## 1T-SnSe₂ (space group #164), Ge_Sn defect, 1 in every 9 substituted
PBE+D3(BJ) results
energy of substitution: 0.82 eV

## In2PAs (space group P3m1), Sn substituting for In (next to 3 As and 1 P), 1 in 18
DFT-PBE results
remark: doubtful
energy of substitution: 0.62 eV

## TaMoS4 (space group P-6m2), Sb substituting for Mo, 1 in 4
PBE+D3(BJ) results
energy of substitution: 4.54 eV

## zirconium tin telluride ZrSnTe₄ (space group #164), Ga_Sn defect, 1 in every 4 substituted
rev-vdW-DF2 results
energy of substitution: 0.04 eV

## Ga4TeSe3 (space group P3m1), I substituting for Se (site 1 of 3), under +2.4% of biaxial strain in the (0001) plane, 1 in 12
PBE+D3(BJ) results
remark: doubtful
energy of substitution: 0.90 eV

## beta-GaS (space group P63/mmc), P substituting for S, 1 in 16
rev-vdW-DF2 results
energy of substitution: 1.91 eV

## silver bismuth sulfide AgBiS (space group #62), Cl_S defect, 1 in every 8 substituted
DFT (LDA) results
remark: doubtful: it includes the strain energy of another functional's geometry
energy of substitution: -0.09 eV

## tantalum niobium carbide Ta₂NbC₃ (space group #139), N_C defect (next to 4 Nb and 2 Ta), 1 in every 15 substituted
DFT-PBEsol results
energy of substitution: -1.12 eV

## GeSe, Al_Ge defect in a sheet, biaxially strained in plane by +0.75%, doped at 1 in 16
PET-OMAD-S (machine-learned potential) results
energy of substitution: -0.69 eV

## magnesium zinc oxide MgZn₂O₃ (space group #36), Ni_Zn defect (site 2 of 2), 1 in every 8 substituted
DFT-PBE results
energy of substitution: 2.26 eV

## MoAlGe (space group P3212), Ga substituting for Ge, 1 in 9
DFT-PBEsol results
energy of substitution: 0.31 eV

## indium aluminum sulfide InAlS₃ (space group #161), Sn_In defect, 1 in every 6 substituted
MACE-MPA-0 (machine-learned potential) results
energy of substitution: 0.69 eV